DFT results

| crystal | symmetry | method | formation energy [eV/atom] |
|---|---|---|---|
| NaCsTa2S4 | P-3m1 | PBEsol | -1.19 |
| Ca1 In5 Pt1 | No. 123 | PET-OMat-S (machine-learned potential) | -0.40 |